DFT results

Experiment gives Cu2In (η, P63/mmc) a formation enthalpy of -24 kJ/mol.
Task: estimate the rMS-RPBEl result for Cu2In (Fd-3m).
Answer: energy of formation 0.0 eV per atom

Task: estimate the DFT (r2SCAN) result for Hf2RhZn (P4/mmm, #123).
Answer: energy of formation -0.5 eV per atom

Q: What does r2SCAN+rVV10 give for Pt7Al (Fm-3m, #225)?
A: The energy of formation is -0.4 eV per atom.

Q: What does DFT (LDA) give for Mo2Ge (P-31m, #162) (remark: doubtful: it includes the strain energy of another functional's geometry)?
A: The energy of formation is 0.4 eV per atom.

Q: What does DFT (r2SCAN) give for SrCaAgP (F-43m, #216)?
A: The energy of formation is -0.7 eV per atom.

Task: estimate the MACE-MPA-0 (machine-learned potential) result for Rb4RhO4 (C2/m).
Answer: energy of formation -1.2 eV per atom

Q: What does DFT (LDA) give for Cu4SiGeSe6 (Cm) (remark: doubtful: it includes the strain energy of another functional's geometry)?
A: The energy of formation is -0.2 eV per atom.

Q: What does LAK give for Mg4IrAuSn2 (P-6m2, #187) (remark: doubtful: it includes the strain energy of another functional's geometry)?
A: The energy of formation is -0.3 eV per atom.